| compound | space group | case | theory | remark | result |
|---|---|---|---|---|---|
| clean (100)-oriented TiN surface | - | C atom (bonded to H and 2 C) of intact adsorbed acetylacetone (enol), coverage 0.86 per nm² | PBEsol ΔSCF on r2SCAN+rVV10 geometries | not checked against measurements | core-level C 1s binding-energy shift (relative to C bonded to H and 2 C in gaseous Hacac, after adding the adsorbate-free surface's work function) -2.80 eV |
| AlN (aluminum nitride) | - | Ge substitutional on N (GeN), in its lowest form at each charge | DFT-r2SCAN | not checked against measurements | relaxation volume (charge 0) 18.6 Å³; slope of the formation energy with tensile biaxial strain in the (001) plane (charge 0) -344 meV/%; slope of the formation energy with tensile strain under uniaxial stress along [100] (charge 0, minimum over orientations) -162 meV/%; slope of the formation energy with tensile strain under uniaxial stress along [100] (charge 0, maximum over orientations) -103 meV/% |
| isolated neutral Y–In atom pair | - | lowest electronic state found | scalar-relativistic r2SCAN | - | energy of the next electron configuration found above the lowest (0.8 Å apart) 0.02 eV; energy of the next electron configuration found above the lowest (0.9 Å apart) 0.02 eV; energy of the next electron configuration found above the lowest (1 Å apart) 0.02 eV; energy of the next electron configuration found above the lowest (1.2 Å apart) 0.02 eV; energy of the next electron configuration found above the lowest (1.3 Å apart) 0.05 eV; energy of the next electron configuration found above the lowest (1.4 Å apart) 0.07 eV |
| gas-phase reaction MoO2Br2 + Si(NH2)4 → MoO(NHSi(NH2)3)(OH)Br2 | - | second reactant: a molecular model of an amino group; surface modeled: silicon nitride | r2SCAN-D4//ωB97X-D3(BJ) (ωB97X-V for some structures) | not checked against measurements; another of the model's groups binds in the highest saddle, which may lie too low | activation enthalpy at 298 K (from separated reactants, singlet path) 44.5 kJ/mol |
| polar orthorhombic (Pca21) ZrO2 with Y on 12.5% of the cation sites and Nb on 12.5% of the cation sites | - | stress-free, one quasi-random Zr24Y4Nb4O64 cell, uniform polarization reversal with oxygen crossing the cation planes, through Pbcm | DFT-PBEsol | not checked against measurements | switching barrier 120.0 meV per formula unit; energy of the reversed state relative to the start, with the dopants left in place 0.5 meV per formula unit; spontaneous polarization (half the charge switched along c) 66.8 μC/cm² |
| Sb-doped Si (Fd-3m, 3.12 at.% substitutional Sb, 1.5×10²¹ cm⁻³) | - | periodic array of neutral dopants, at the undoped r2SCAN lattice, no spin-orbit coupling | LAK on r2SCAN geometries | the same calculation in HSE06 missed its lab check | calculated change in the band gap (undoped host with as many electrons in jellium) -0.009 eV; optical effective mass (undoped host with as many electrons in jellium) 0.388 m_e; unscreened plasma energy (undoped host with as many electrons in jellium) 2.35 eV |
| NH3* + Br* → NH2* + HBr* over the Al-terminated γ-TiAl (110) surface | - | - | rev-vdW-DF2 | not checked against measurements | reaction energy (each species adsorbed separately) 1.02 eV |
| clean Si(001)-2×1, with one As atom in the nearest like top site that isn't bonded to the site | - | reaction GeH4(g) → GeH3* + H* (dissociative adsorption) at the two atoms of one dimer (bare Si and bare Si), 2.36 nm² cell | transition-state theory on rev-vdW-DF2//r2SCAN+rVV10 | r2SCAN+rVV10 missed its lab check on barriers | log10 of the rate constant of crossing the barrier in s⁻¹ (from the adsorbed state, 800 °C) 10.6; log10 of the rate constant of crossing the barrier in s⁻¹ (from the adsorbed state, 1000 °C) 10.8 |
| gaseous AuMe(PF3) | - | name: methyl(trifluorophosphine)gold | ωB97M-V//ωB97X-D3(BJ) | - | P 3p share of the extra electron's orbital in the relaxed anion 60 %; F 2p share of the extra electron's orbital in the relaxed anion 22 %; C 2p share of the extra electron's orbital in the relaxed anion 5 %; P 3s share of the extra electron's orbital in the relaxed anion 5 %; root-mean-square radius of the extra electron's orbital in the relaxed anion 1.9 Å |
| polar orthorhombic Hf0.5Zr0.5O2 (space group 29) with cation-site Pb at 3.12% and compensating O vacancies on 1.56% of the O sublattice | - | stress-free, one quasi-random Zr16Hf15PbO63 cell, single domain, axis 1 the long one and 3 along the polarization as counted from fluorite | DFT-r2SCAN | not checked against measurements | piezoelectric constant e33 -1.28 C/m²; piezoelectric constant e31 -1.88 C/m²; piezoelectric constant e32 -1.74 C/m²; piezoelectric constant e15 -0.30 C/m²; piezoelectric constant e24 0.66 C/m² |
| Mo (molybdenum) | Im-3m, No. 229 | substrate-free layer, 2.28 nm thick, parallel to the (111) plane, 25 atomic layers, 300 K, current along [1-21] | PBEsol on rescaled r2SCAN geometries | not checked against measurements | ballistic conductance per width 15.3 G₀/nm; ballistic conductance per cross-sectional area 0.524 ×10¹⁵ S/m²; ratio to the bulk's ballistic conductance per area 0.410; ratio to the bulk's conductivity (at the same constant relaxation time) 0.169 |
| zero-bias MIM junction of FE Hf0.5Zr0.5O2(001) (Pca2_1) with Ru(0001) on both sides | - | 8 cation planes thick, ordered alloy, hcp Ru strained to fit the film, abrupt single-domain model, polarization counted from cubic fluorite, polarized from bottom to top, with one O vacancy in the outermost layer at the bottom interface, one per 79 Å², neutral cell, planes counted from the interface that the polarization points away from | r2SCAN+rVV10 | not checked against measurements; the electrode is strained by up to 5.9% | density of states at the Fermi level in cation plane 1 0.082 per eV per cation; density of states at the Fermi level in cation plane 2 0.0047 per eV per cation; density of states at the Fermi level in cation plane 3 0.00028 per eV per cation; density of states at the Fermi level in cation plane 4 2.3e-05 per eV per cation; density of states at the Fermi level in cation plane 5 5.2e-05 per eV per cation; density of states at the Fermi level in cation plane 6 0.00058 per eV per cation |